ordered Mg0.5Cd0.5Sb2 (No. 22), temperature: 600, bands: hse06, carriers: holes, doping: 19 | r²SCAN's bands fitted to HSE06's (with spin-orbit coupling) | energy gap Eg of the band structure used, at the HSE06+SOC level: 0.97 eV
CuBe4O5 (No. 131) | r²SCAN+U | compression modulus: 213 GPa
CsCuZnTiS4 (No. 7) | HSEsol | computed min. direct gap: 3.30 eV | density: 3.31 g/cm³
Pb8Ti8O23 (No. 6) | r²SCAN+U | computed band gap: 0.25 eV
Gd2CuTiO6 (P21/m) | r²SCAN+U, with HSE06's ε∞ | maximum phonon frequency ω_max at Γ (with NAC): 739 cm-1 | largest principal refractive index: 2.26
CaBeAlSiAs (No. 156) | DFT-r2SCAN | magnetic moment: 0.00 μB/atom
NO2F (Cc), (201) surface | r²SCAN+rVV10 | surface energy per unit area: 0.16 J/m²
Ag2MoO4 (Fd-3m), temperature: 900, bands: hse06, carriers: electrons, doping: 19 | perturbation theory (r²SCAN) | ε∞ used in AMSET: 4.8